| Crystal | Symmetry | Functional | Remark | E$_f$ [eV atom⁻¹] | experiment |
|---|---|---|---|---|---|
| orthorhombic La$_3$ScO$_6$ | Amm2, orthorhombic | DFT-PBE | - | -3.45 | - |
| tetragonal MgTaNbO$_6$ | P-42$_1$m, tetragonal | DFT-r2SCAN | - | -3.05 | - |
| cubic Zr$_4$C$_3$N | Pm-3m, cubic | DFT-PBEsol | - | -1.23 | - |
| monoclinic InGa$_4$AlSb$_6$ | Cm, monoclinic | PET-OMat-S (machine-learned potential) | - | -0.13 | - |
| tetragonal K$_2$ZrWO$_6$ | P4/mmm, tetragonal | DFT-PBEsol | - | -2.51 | - |
| rhombohedral Hf$_5$C$_4$N | R-3m, rhombohedral | DFT-PBEsol | - | -1.26 | - |
| α-PbO2-type SnO$_2$ | Pbcn, orthorhombic | DFT (LDA) | doubtful: it includes the strain energy of another functional's geometry | -1.94 | SnO2 (cassiterite, P42/mnm): formation enthalpy = -577.63 kJ/mol (298 K) |
| rhombohedral VAlO$_3$ | R-3, rhombohedral | PBE+U | - | -2.96 | - |
| trigonal CuHgO$_2$ | P3m1, trigonal | DFT (LDA) | - | -0.44 | - |
| rhombohedral TlGaSeTe | R3m, rhombohedral | PBE+D3(BJ) | - | -0.18 | - |
| tetragonal SnPb$_4$Ge$_5$ | I-4, tetragonal | DFT-r2SCAN | - | 0.19 | - |
| YRh5 | P6/mmm | DFT-r2SCAN | doubtful: it includes the strain energy of another functional's geometry | -0.33 | - |
| cubic Rb$_2$MoHgF$_6$ | Fm-3m, cubic | PW91 | doubtful: it includes the strain energy of another functional's geometry | -2.34 | - |
| rhombohedral YLuO$_3$ | R32, rhombohedral | DFT-r2SCAN | doubtful: it includes the strain energy of another functional's geometry | -3.83 | - |
| trigonal Nb$_2$W$_2$Se$_5$Te$_3$ | P3m1, trigonal | DFT (LDA) | doubtful: it includes the strain energy of another functional's geometry | -0.54 | - |
| tetragonal Li$_8$MgMn$_3$Ir$_4$ | P-42m, tetragonal | DFT-PBE | - | -0.10 | - |